DFT results

- NbTa5N6 (#8), biaxially strained by +0.5% in the (010) plane: revTPSS density of states within about 0.4 eV of the Fermi level 0.114 states/eV per atom
- PtCu (Pm-3m): MEAM (force field) volume 12.9 Å³ per atom
- Cu5In3O4 (#6), pressurized to 2 GPa: DFT (PBEsol) volume 14.5 Å³ per atom
- ZnMnO2 (#141): r2SCAN+rVV10 computed band gap 0.00 eV